Computed values

BaHgIn [C2/m], on the lattice of BaZnIn by WC -> density of states within about 0.2 eV of the Fermi energy 0.640 states/eV per atom